Calculated properties

Formula & System & Method & Remark & Result \\
\hline
vapor-phase ligand metathesis of SiHCl(CH$_{2}$CH$_{3}$)$_{2}$ with Zn(C$_{2}$H$_{5}$)$_{2}$ giving SiH(CH$_{2}$CH$_{3}$)$_{3}$ and Zn(C$_{2}$H$_{5}$)Cl & - & transition-state theory with Eckart tunneling on r²SCAN-D4//ωB97X-D3(BJ) & not checked against measurements & log10 k at 100 °C (high-pressure limit, k in cm³ molecule⁻¹ s⁻¹) -29.9; log10 k at 200 °C (high-pressure limit, k in cm³ molecule⁻¹ s⁻¹) -27.1; log10 k at 300 °C (high-pressure limit, k in cm³ molecule⁻¹ s⁻¹) -25.3; log10 k at 400 °C (high-pressure limit, k in cm³ molecule⁻¹ s⁻¹) -23.9 \\
gas-phase OA reaction Rh(C$_{2}$H$_{4}$)$_{2}$(acac) + GeH$_{4}$ ⟶ RhH(C$_{2}$H$_{4}$)$_{2}$(GeH$_{3}$)(acac) & acac: acetylacetonate & transition-state theory with Eckart tunneling on ωB97M-V//ωB97X-D3(BJ) & this method missed its lab check on rates; may be far slower at low pressure & log10 k at 100 °C (high-pressure limit, k in cm³ molecule⁻¹ s⁻¹) -18.9; log10 k at 200 °C (high-pressure limit, k in cm³ molecule⁻¹ s⁻¹) -17.7; log10 k at 300 °C (high-pressure limit, k in cm³ molecule⁻¹ s⁻¹) -17.0; log10 k at 400 °C (high-pressure limit, k in cm³ molecule⁻¹ s⁻¹) -16.4 \\
gas-phase reaction MoCl5 + Si(OH)(NH2)3 → Mo(OSi(NH2)3)Cl4 + HCl & second reactant: a molecular model of a silanol on nitride; surface modeled: silicon nitride & transition-state theory with Eckart tunneling on r²SCAN-D4//ωB97X-D3(BJ) & not checked against measurements; another of the model's groups binds in the highest saddle, which may lie too low; overstated, as the saddle lies below the reactants & log10 k at 100 °C (high-pressure limit, k in cm³ molecule⁻¹ s⁻¹) -11.9 \\
gas-phase ligand exchange Co(acac)2 + Si2H6 → CoH(acac) + CH3C(O)CHC(CH3)OSiH2SiH3 & acac: acetylacetonate & transition-state theory with Eckart tunneling on PW6B95-D3(BJ)//ωB97X-D3(BJ) & not checked against measurements & log10 k at 100 °C (high-pressure limit, k in cm³ molecule⁻¹ s⁻¹) -29.3; log10 k at 200 °C (high-pressure limit, k in cm³ molecule⁻¹ s⁻¹) -24.6; log10 k at 300 °C (high-pressure limit, k in cm³ molecule⁻¹ s⁻¹) -21.7; log10 k at 400 °C (high-pressure limit, k in cm³ molecule⁻¹ s⁻¹) -20.4 \\
gas-phase formation of AlFI$_{2}$ and HF from AlF$_{2}$I and HI by protonolysis & - & transition-state theory with Eckart tunneling on PW6B95-D3(BJ)//ωB97X-D3(BJ) & the same calculation in ωB97M-V missed its lab check on rates & log10 k at 100 °C (high-pressure limit, k in cm³ molecule⁻¹ s⁻¹) -14.3; log10 k at 200 °C (high-pressure limit, k in cm³ molecule⁻¹ s⁻¹) -13.5; log10 k at 300 °C (high-pressure limit, k in cm³ molecule⁻¹ s⁻¹) -13.3; log10 k at 400 °C (high-pressure limit, k in cm³ molecule⁻¹ s⁻¹) -13.2 \\
protolysis of Ta(C5H5)(CO)4 with CH$_{3}$OH in the gas phase, yielding Ta(CH$_{3}$O)(CO)$_{4}$ + CpH & - & transition-state theory with Eckart tunneling on PBE0-D3(BJ)//ωB97X-D3(BJ) & the same calculation in ωB97M-V missed its lab check on rates & log10 k at 100 °C (high-pressure limit, k in cm³ molecule⁻¹ s⁻¹) -29.8; log10 k at 200 °C (high-pressure limit, k in cm³ molecule⁻¹ s⁻¹) -26.6; log10 k at 300 °C (high-pressure limit, k in cm³ molecule⁻¹ s⁻¹) -24.5; log10 k at 400 °C (high-pressure limit, k in cm³ molecule⁻¹ s⁻¹) -22.9 \\
vapor-phase oxidative addition (OA) step Pt(CH$_{3}$)$_{2}$(CO)$_{2}$ + HBr → PtH(CH$_{3}$)$_{2}$Br(CO)$_{2}$ & - & transition-state theory with Eckart tunneling on r²SCAN-D4//ωB97X-D3(BJ) & the same calculation in ωB97M-V missed its lab check on rates; may be far slower at low pressure & log10 k at 100 °C (high-pressure limit, k in cm³ molecule⁻¹ s⁻¹) -26.1; log10 k at 200 °C (high-pressure limit, k in cm³ molecule⁻¹ s⁻¹) -23.4; log10 k at 300 °C (high-pressure limit, k in cm³ molecule⁻¹ s⁻¹) -21.6; log10 k at 400 °C (high-pressure limit, k in cm³ molecule⁻¹ s⁻¹) -20.3 \\
vapor-phase oxidative addition (OA) step Ru(CH$_{2}$CHCHCH$_{2}$)(CO)$_{2}$ + CH$_{3}$CH$_{2}$I → Ru(CH$_{2}$CHCHCH$_{2}$)(C$_{2}$H$_{5}$)I(CO)$_{2}$ & - & transition-state theory with Eckart tunneling on r²SCAN-D4//ωB97X-D3(BJ) & the same calculation in ωB97M-V missed its lab check on rates; may be far slower at low pressure; backside and radical paths weren't searched & log10 k at 100 °C (high-pressure limit, k in cm³ molecule⁻¹ s⁻¹) -22.6; log10 k at 200 °C (high-pressure limit, k in cm³ molecule⁻¹ s⁻¹) -21.2; log10 k at 300 °C (high-pressure limit, k in cm³ molecule⁻¹ s⁻¹) -20.2; log10 k at 400 °C (high-pressure limit, k in cm³ molecule⁻¹ s⁻¹) -19.5 \\